Computed values

AlScMg4O7 (space group P6_3/mmc, #194)
functional: rSCAN
remark: doubtful: it includes the strain energy of another functional's geometry
formation energy: -3.16 eV per atom